Q: What does r2SCAN molecular dynamics give for the recoil ejection of SiF from the surface of Si(100)-(2×1), with one H on each dimer atom, then modified (H replaced by F: 3.4 per nm²) (kick along the outward normal to the group SiF as a whole, which has 3 Si-Si bonds to the surface and whose Si lies 1.51 Å below the highest atom, 1.18 nm² cell at 0 K) (remark: not checked against measurements)?
A: The estimated outward translational kinetic energy of emitted SiF far from the surface, given a recoil of 8.689 eV is 0.32 eV and the estimated outward translational kinetic energy of emitted SiF far from the surface, given a recoil of 9.254 eV is 1.13 eV.